First-principles data

PdPtGeSi (space group Pm); LDA; density of states N(E) averaged over approximately EF ± 0.2 eV: 0.294 states/eV per atom
Ga₂In₂N₃Sb (space group Amm2); r2SCAN; density of states N(E) averaged over approximately EF ± 0.2 eV: 0.185 states/eV per atom